Computed values

[RPBE//rev-vdW-DF2] the reaction BHCl* → BCl* + H* on Mo(321): activation barrier relative to the adsorbed reactant = 0.28 eV
[transition-state theory on ωB97M-V//PBE0-D3(BJ)] gas-phase reaction GaMe2(OiPr) + NH3 → GaMe2(NH2) + iPrOH (remark: not checked against measurements; the saddle lies below the separated products; the reactants first form a complex; the barrier from the reactants' complex may be much higher): log10(k_obs/s⁻¹) under pseudo-first-order conditions, 100 Pa co-reactant, 200 °C = 3.3, log10(k_obs/s⁻¹) under pseudo-first-order conditions, 100 Pa co-reactant, 300 °C = 3.1, log10(k_obs/s⁻¹) under pseudo-first-order conditions, 100 Pa co-reactant, 400 °C = 3.0
[LAK on r2SCAN geometries] low-density amorphous InGaZnO4 (5.24 g/cm³), In atom (neighbours O at 2.14, 2.16, 2.19, 2.22, 2.23 and 2.36 Å; nearest metal Ga at 3.00 Å; 4.99 Å from the defect) at an O vacancy (charge +1; the missing O was bonded to 1 In and 2 Zn; nearest metals Zn at 2.1 Å, Zn at 2.2 Å, In at 2.2 Å, Zn at 3.5 Å and In at 5.0 Å) (remark: not checked against measurements; a learned potential made the glass; the isotropic part lacks core polarization; this form is never the stable one in HSE06): isotropic hyperfine interaction with the indium-115 nucleus = 261 MHz, ¹¹⁵In HFCC (smallest-magnitude principal component) = 256 MHz, principal value of A(¹¹⁵In) with the second-largest magnitude = 257 MHz, ¹¹⁵In hyperfine interaction along the principal axis of strongest coupling = 270 MHz
[r2SCAN on r2SCAN+rVV10 geometries] amorphous Si2N2O network, reaction Si-N + H2O → Si-OH + H-N of one molecule with one Si-N bond, one bond selected for low E_TS, r = 1.88 Å, CN(attacked Si) = 4 N, CN(leaving N) = 3 Si, θ(Si–N–Si) = 89° and 156° relative to the bond (remark: not checked against measurements; a learned potential made the glass): E(pre-reaction complex) − E(empty glass) − E(free molecule) = 0.15 eV